Calculated properties

With DFT-r2SCAN, we obtain for Na3ThF7 (Cm) an average Bader volume of Na of 8.7 Å³, an average Bader volume of Th of 17.9 Å³ and an average Bader volume of F of 17.1 Å³. Calculations on Ca<sub>2</sub>Cu<sub>4</sub>AsP<sub>3</sub> (No. 115) with DFT-r2SCAN yield an average Bader volume of Ca of 13.0 Å³, an average Bader volume of Cu of 13.3 Å³, an average Bader volume of As of 19.9 Å³ and an average Bader volume of P of 20.8 Å³. Calculations on C<sub>7</sub>H<sub>6</sub>O<sub>2</sub> (No. 14) with r²SCAN+rVV10 yield an average Bader volume of C of 9.8 Å³, an average Bader volume of H of 5.6 Å³ and an average Bader volume of O of 17.2 Å³. Calculations on Zr6RuCl15 (Im-3m) with r²SCAN+rVV10 yield an average Bader volume of Zr of 13.0 Å³, an average Bader volume of Ru of 25.1 Å³ and an average Bader volume of Cl of 29.3 Å³. With DFT-r2SCAN, we obtain for Sc<sub>3</sub>Pd (No. 62) an average Bader volume of Sc of 15.4 Å³ and an average Bader volume of Pd of 37.1 Å³. With DFT-r2SCAN, we obtain for Fe2PdP (Cmcm) an average Bader volume of Fe of 10.5 Å³, an average Bader volume of Pd of 16.0 Å³ and an average Bader volume of P of 13.8 Å³. With DFT-r2SCAN, we obtain for Ni<sub>8</sub>Pd<sub>2</sub>Cu (No. 2) an average Bader volume of Ni of 10.8 Å³, an average Bader volume of Pd of 14.6 Å³ and an average Bader volume of Cu of 10.6 Å³. Calculations on MnRhIrGa (F-43m) with DFT-r2SCAN yield an average Bader volume of Mn of 9.5 Å³, an average Bader volume of Rh of 16.0 Å³, an average Bader volume of Ir of 18.9 Å³ and an average Bader volume of Ga of 10.6 Å³. With r²SCAN+U+rVV10, we obtain for Tl<sub>2</sub>MnSnCl<sub>6</sub> (No. 148) an average Bader volume of Tl of 32.6 Å³, an average Bader volume of Mn of 11.1 Å³, an average Bader volume of Sn of 21.4 Å³ and an average Bader volume of Cl of 30.2 Å³. With DFT-r2SCAN, we obtain for Zr<sub>6</sub>PdN (No. 2) an average Bader volume of Zr of 19.6 Å³, an average Bader volume of Pd of 28.2 Å³ and an average Bader volume of N of 11.9 Å³. Calculations on BaPb<sub>2</sub>MnBr<sub>8</sub> (No. 10) with r²SCAN+U+rVV10 yield an average Bader volume of Ba of 28.5 Å³, an average Bader volume of Pb of 25.6 Å³, an average Bader volume of Mn of 12.6 Å³ and an average Bader volume of Br of 39.9 Å³. With r²SCAN+rVV10, we obtain for K7Fe4Te8 (Cc) an average Bader volume of K of 23.5 Å³, an average Bader volume of Fe of 13.9 Å³ and an average Bader volume of Te of 52.0 Å³.